rutile titanium(IV) oxide (space group P4$_2$/mnm), substitutional gold impurity at the titanium site, net spin 1 μB at charge 0 and 0 μB at charge -1, in a metastable form at charge 0 and -1
functional: HISS + one-dimensional multiphonon theory with HSE06 coupling
remark: one charge is never the lowest (negative U); depends on the cell's size; a lower state was found; such values missed their lab check badly, and real capture can be far faster
direct multiphonon electron capture cross-section at 300 K, charge state 0: 9.8e-19 cm²

SiHCl$_3$ on Cl-terminated Si(111), all top-layer Si dangling bonds capped by Cl, coverage 0.87 per nm², intact
functional: r2SCAN+rVV10
remark: not checked against measurements
ΔE$_{ads}$ (negative means binding): -0.29 eV

iridium(IV) oxide (space group P4$_2$/mnm), dissolved Fe, rich limits set by the pure elements or spontaneous vacancies, ignoring other compounds
functional: r2SCAN
remark: this method missed its lab check; this route is in doubt
equilibrium activation energy for diffusion by the Ir vacancy mechanism, relative to its most stable site (Ir-rich limit): 8.79 eV
activation energy for Ir-vacancy-mediated diffusion at equilibrium under O-rich conditions, referenced to the most stable site: 5.93 eV

reaction 1/2 [RuF5]2(g) + 5/4 SiH4(g) → Ru(s) + 5/4 SiF4(g) + 5/2 H2(g)
functional: r2SCAN+rVV10//rev-vdW-DF2
remark: this method missed its lab check, putting depositions too far uphill
reaction Gibbs energy at 200 °C with all gaseous species at partial pressures of 1 bar: -11.00 eV
reaction Gibbs energy at 300 °C with all gaseous species at partial pressures of 1 bar: -11.21 eV
reaction Gibbs energy at 400 °C with all gaseous species at partial pressures of 1 bar: -11.43 eV